{"compound": "Hf3In2B4", "space_group": "No. 164", "method": "r2SCAN, with faces that a learned potential relaxed and DFT didn't", "E_form of a 5 nm particle from MLFF-relaxed slabs not re-relaxed in DFT [eV atom⁻¹]": -0.548}
{"compound": "HoAuO2", "space_group": "No. 194", "method": "r²SCAN", "average volume per atom [A^3/atom]": 16}
{"compound": "InNHF", "space_group": "No. 31", "method": "HSE06+D3", "formation enthalpy [eV atom⁻¹]": -1.0}
{"compound": "ordered Sn0.5Si0.5Se0.5S0.5", "space_group": "No. 11", "method": "HSE06", "calculated direct band gap [eV]": 1.31, "calculated band gap in the presence of spin-orbit coupling [eV]": 0.88}
{"compound": "Ba6In2O9", "space_group": "No. 87", "system": "start: r²SCAN", "method": "G₀W₀@r2SCAN", "smallest direct quasiparticle gap from G0W0 on top of r2SCAN [eV]": 4.31, "offset of the smallest direct gap above the band gap in G0W0 starting from r2SCAN [eV]": 0.00}
{"compound": "RbHgF3", "space_group": "No. 185", "method": "HSE06", "formation enthalpy [eV atom⁻¹]": -2.1}
{"compound": "ordered Cd0.75Zn0.25Te", "space_group": "No. 186", "system": "hydrogen interstitial (H_i)", "method": "r2SCAN+rVV10, against HSE06's band edges", "donor transition level below the conduction band minimum [eV]": 0.78, "acceptor charge transition level referenced to the VBM [eV]": 0.95, "ionisation energy of the defect's deepest level with respect to the closer band edge [eV]": 0.78, "formation energy of H_i⁺ at the VBM [eV]": 1.19}
{"compound": "Sr8Al12SnO24", "space_group": "Pm-3m", "system": "(211) surface", "method": "r²SCAN", "E_surf [J m-2]": 1.1}
{"compound": "Na3SF", "space_group": "No. 204", "method": "r²SCAN", "total magnetic moment per atom [Bohr magnetons per atom]": 0.0}
{"compound": "CsZn4(BO3)3", "space_group": "No. 13", "method": "r²SCAN", "incompressibility [GPa]": 72}
{"compound": "barium nickelate", "space_group": "No. 166", "system": "neutral oxygen vacancy (VO), oxygen-rich environment", "method": "r2SCAN+U", "formation energy [eV]": 0.1}
{"compound": "Si39P2Se40S39", "space_group": "No. 1", "method": "vdW-DF3-opt2", "average volume per atom [A^3/atom]": 25}